Calculated properties

* thermal ALD of Cu on Cu(111) using Cu(acac)2 and Zn(C₂H₅)₂, doses: 10 Pa for 2 s then 100 Pa for 10 s, with 5 s purges, acac: acetylacetonate: a mean-field microkinetic model on optB88-vdW//rev-vdW-DF2 (worse than guessing on published processes) (remark: this model missed its lab check; the precursor already loosens a ligand as it lands; the model has no sink for the precursor's carbon, so any that stays limits growth; self-limited growth) net Cu growth per cycle (100 °C) 4.8 atoms/nm², net Cu growth per cycle (300 °C) 5.5 atoms/nm²